Compound & System & Theory & Remark & Atom-averaged electrostatic potential of layer 2 minus that of layer 1 (counting from the bottom) [mV] & Atom-averaged electrostatic potential of layer 3 minus that of layer 2 (counting from the bottom) [mV] & Atom-averaged electrostatic potential of layer 4 minus that of layer 3 (counting from the bottom) [mV] & Atom-averaged electrostatic potential of layer 5 minus that of layer 4 (counting from the bottom) [mV] \\
\hline
multilayer MoS$_{2}$ (layers: 5, stacking: AbA BaB AcA BaB AbA) & atomic planes listed from the bottom, A/B/C for anions and a/b/c for cations & LDA & not checked against measurements & 13.6 & -78.3 & 78.3 & -13.6 \\